Cu4Al (No. 198) by r²SCAN => shear modulus of elasticity 56 GPa, elastic modulus (E) 148 GPa
SrCaYBiO6 (No. 2) by r2SCAN+rVV10 => shear modulus of elasticity 69 GPa, elastic modulus (E) 177 GPa
Cu7Au5 (No. 123) by r²SCAN => shear modulus of elasticity 38 GPa, elastic modulus (E) 105 GPa
cubic lead hafnate (No. 221) by r²SCAN => shear modulus of elasticity 94 GPa, elastic modulus (E) 240 GPa
Li2Ca6Tl (Fmmm) by r²SCAN => shear modulus of elasticity 16 GPa, elastic modulus (E) 37 GPa
ZnSiBiSb (No. 160) by r2SCAN+rVV10 => shear modulus of elasticity 13 GPa, elastic modulus (E) 35 GPa
La3Sn (Pm-3m) by r²SCAN => shear modulus of elasticity 24 GPa, elastic modulus (E) 61 GPa
Ni8ScB15O32 (No. 1) by r2SCAN+U => shear modulus of elasticity 108 GPa, elastic modulus (E) 273 GPa
Er3CuAl3Ge2 (No. 189) by r²SCAN => shear modulus of elasticity 61 GPa, elastic modulus (E) 150 GPa
KZnGaF6 (No. 149) by r²SCAN => shear modulus of elasticity 18 GPa, elastic modulus (E) 47 GPa
ThRu3Si2 (No. 191) by GGA-PBEsol => shear modulus of elasticity 100 GPa, elastic modulus (E) 259 GPa
Pd9Si2 (No. 62) by GGA-PBEsol => shear modulus of elasticity 46 GPa, elastic modulus (E) 127 GPa